Calculated properties

interface between PtGe and diamond(111)
functional: r²SCAN
interfacial energy σ: 3.99 J/m^2

interface between La$_3$Sn$_7$ and GaAs(001)
functional: r²SCAN
interfacial energy σ: -0.10 J/m^2

interface between RhPb$_2$ and AlGaN$_2$(10$\bar{1}$0)
functional: r²SCAN
interfacial energy σ: 1.78 J/m^2

interface between Nb$_3$Te and diamond(001)
functional: r²SCAN
interfacial energy σ: 3.74 J/m^2